Simulation summary

With r2SCAN+rVV10, we obtain for Rh(111) slab, initially bare, with F surface coverage of 4.0 atoms per square nanometre (lateral cell area of 0.75 nm²) (remark: from a provisional projection; r2SCAN+rVV10's magnetism here may be an artefact) a mean ICOHP of the intact Rh–Rh back bonds before modification, for surface Rh bonded to 1 F of the added atoms of -1.27 eV and a back-bond strength as mean ICOHP after modification, intact Rh–Rh bonds of surface Rh bonded to 1 added F of -1.21 eV.